GaCaSiH (space group P3m1), -3% biaxial strain parallel to (0001) by DFT-PBEsol (remark: doubtful) → mean in-plane stress (negative in compression) -6.671 GPa
GaBPSb (space group P3m1), +1.5% biaxial strain in the (0001) plane by DFT-PBEsol (remark: doubtful) → mean in-plane stress (negative in compression) 3.177 GPa
zinc-blende ZnS (space group F4̄3m), -1.2% biaxial strain parallel to (001) by DFT-PBEsol (remark: doubtful) → mean in-plane stress (negative in compression) -1.365 GPa
delafossite CuGaO2 (space group R-3m), -1% biaxial strain in the (0001) plane by DFT (LDA) (remark: doubtful) → mean in-plane stress (negative in compression) -3.235 GPa